{"compound": "SnTe2", "space_group": "Ibam", "method": "r2SCAN+rVV10", "hole eff. mass (a direction) [mₑ]": 0.55, "hole mass along the b-axis [mₑ]": 0.82, "hole effective mass along the c axis [mₑ]": 1.0}
{"compound": "NpS2Cl2", "space_group": "C2/m", "method": "r2SCAN+rVV10", "hole eff. mass (13° from [101]) [mₑ]": 4.1, "hole mass along the b-axis [mₑ]": 14, "hole eff. mass (13° from [10−1]) [mₑ]": 15}
{"compound": "AuYBaSe3", "space_group": "P2_1/m", "method": "r2SCAN+rVV10", "hole mass along the b-axis [mₑ]": 0.30, "hole eff. mass (2° from bc-plane normal) [mₑ]": 1.9, "mh* (2° from c) [mₑ]": 6.5}
{"compound": "Y3O4Br", "space_group": "Cmcm", "method": "r2SCAN meta-GGA", "hole eff. mass (a direction) [mₑ]": 1.5, "hole mass along the b-axis [mₑ]": 2.3, "hole effective mass along the c axis [mₑ]": 6.4}
{"compound": "C24H28N2", "space_group": "P-1", "method": "r2SCAN+rVV10", "hole eff. mass (18° from [011]) [mₑ]": 1.6, "hole effective mass mh* at 16° from [010] [mₑ]": 4.3, "hole eff. mass (8° from bc-plane normal) [mₑ]": 30}
{"compound": "Rb2W2O7", "space_group": "P21/c", "method": "r2SCAN meta-GGA", "hole eff. mass (a direction) [mₑ]": 0.92, "hole effective mass along the c axis [mₑ]": 26}
{"compound": "MgAg2GeO4", "space_group": "I-4", "method": "r2SCAN meta-GGA", "hole effective mass mh* in the (001) plane [mₑ]": 2.3}
{"compound": "SnSc2Tl2Se6", "space_group": "C2/m", "method": "r2SCAN+rVV10", "mh at 6° to the (001) plane normal [mₑ]": 0.23, "mh* (6° from a) [mₑ]": 0.73, "hole mass along the b-axis [mₑ]": 2.4}
{"compound": "Mo2AcSrO8", "space_group": "I-4m2", "method": "r2SCAN+U", "hole effective mass mh* in the (001) plane [mₑ]": 6.8, "hole effective mass along the c axis [mₑ]": 20}
{"compound": "Pu2LaRb3O9", "space_group": "P3m1", "method": "r2SCAN meta-GGA", "hole effective mass mh* in the (001) plane [mₑ]": 16, "hole effective mass along the c axis [mₑ]": 23}
{"compound": "Sr2TeSe", "space_group": "R-3m", "method": "r2SCAN+rVV10", "hole effective mass mh* in the (001) plane [mₑ]": 0.59, "hole effective mass along the c axis [mₑ]": 1.0}
{"compound": "LaGeN2", "space_group": "C2/c", "method": "r2SCAN meta-GGA", "hole eff. mass (19° from bc-plane normal) [mₑ]": 1.4, "mh* (19° from c) [mₑ]": 1.8, "hole mass along the b-axis [mₑ]": 2.6}